Simulation summary

NaAs (sodium arsenide) [P2₁2₁2₁, No. 19]; DFT (PBEsol); m_e*: 0.30 m_0
Zr₃HfO₈ (zirconium hafnium oxide) [Pmm2, No. 25], +3% uniaxial strain along [001]; DFT (r2SCAN); m_e*: 0.94 m_0
AlAs (aluminum arsenide), on the lattice of AlP; DFT (PBEsol); m_e*: 0.29 m_0; vs experiment: unstrained AlAs (F-43m): electron mass = 0.71 m_e (density-of-states, X minimum)
cubic BaTiO₃, +1% biaxial strain in the (001) plane; DFT (PBEsol); m_e*: 0.59 m_0; vs experiment: unstrained BaTiO3 (P4mm): electron mass = 6.5 m_e
orthorhombic tridymite (SiO2) [C2221]; GLLB-SC; m_e*: 0.59 m_0; vs experiment: SiO2 (amorphous): electron mass = 0.5 m_e (film, tunnelling effective mass, thermally grown thin oxide, Fowler-Nordheim tunnelling)
Hf₂ZrTiO₈ (hafnium zirconium titanium oxide) [P2/m, No. 10]; WC; m_e*: 1.44 m_0
Sr₂InVO₆ (strontium indium vanadium oxide) [Fm-3m, No. 225], +1.5% shear strain between [110] and [001]; DFT (r2SCAN) (remark: doubtful); m_e*: 2.30 m_0
K₂TaNbO₆ (potassium tantalum niobium oxide) [R3m, No. 160], at 4 GPa; DFT (PBEsol); m_e*: 0.42 m_0
SnSi₃O₈ [Cmmm, No. 65]; revTPSS; m_e*: 0.32 m_0
PbSi3C4 [Cm], on the lattice of SnSi3C4; DFT (PBE); m_e*: 0.50 m_0
CaH₂O₂, free-standing 2D crystal, on the lattice of CdH2O2; DFT (PBEsol); m_e*: 0.75 m_0
WMoTe4 [P-6m2]; DFT (LDA); m_e*: 0.46 m_0
LiAlS₂ (lithium aluminum sulfide) [P3m1, No. 156]; DFT (PBEsol); m_e*: 0.26 m_0
KPbIClBr [Pmmm, No. 47]; DFT (LDA); m_e*: 0.12 m_0
CdZnGe₂O₆ [R3, No. 146]; DFT (r2SCAN); m_e*: 0.24 m_0
GeBiSbTe₄ [R-3m, No. 166], -1% uniaxial strain along [1-100]; r2SCAN+rVV10; m_e*: 0.12 m_0
Sr₂PbTiO₆ (strontium lead titanium oxide) [P4mm, No. 99], +1% uniaxial strain along [100], other dimensions held; DFT (PBEsol); m_e*: 0.30 m_0
Al₃As₂Sb [P3m1, No. 156], +1.5% shear strain between [11-20] and [1-100]; DFT (PBE); m_e*: 0.09 m_0
InAlAsP [Pmm2], -1% biaxial strain in the (001) plane; DFT (PBEsol); m_e*: 0.30 m_0
Ba2ZnWO6 [Fm-3m], +2.4% uniaxial strain along [110], other dimensions held; WC (remark: doubtful); m_e*: 1.39 m_0
Cd₂TeSe [Cm, No. 8], +3% uniaxial strain along [010], other dimensions held; DFT (PBE); m_e*: 0.05 m_0
Ba₄Zr₃SnO₁₂ (barium zirconium tin oxide) [P4/mmm, No. 123], -2% biaxial strain in the (001) plane; DFT (PBEsol); m_e*: 0.58 m_0
Pb₃CdSSe₃ [R3m, No. 160], -1% biaxial strain in the (0001) plane; DFT (PBEsol) (remark: doubtful); m_e*: 0.20 m_0
Sc2InAlN4 [R3m], +1.5% biaxial strain in the (0001) plane; DFT (PBEsol); m_e*: 0.45 m_0